DFT results

adsorbate-free TiN(100) versus a-Si3N4 with coverages of 4.3 NH2 nm⁻² and 4.3 NH nm⁻², initial uptake of bis(ethylcyclopentadienyl)ruthenium after the inhibitor benzotriazole (100 Pa; a full layer wherever it stays), P_prec = 10 Pa / transition-state theory on r2SCAN+rVV10 (no better than guessing on published processes) (remark: this method missed its lab check on sticking probabilities; first steps on ideal surfaces, not a film's selectivity; one patch of a glass that a learned potential made; the slab has a lower form; this approach missed its lab check on selectivity; uptake on Si3N4 may be too low; uptake on TiN(100) may be too low) / log₁₀ of the uptake selectivity ratio, TiN(100) over Si3N4, at 150 °C: 18.1 / log₁₀ of the uptake selectivity ratio, TiN(100) over Si3N4, at 250 °C: 14.7 / log₁₀ of the uptake selectivity ratio, TiN(100) over Si3N4, at 350 °C: 12.5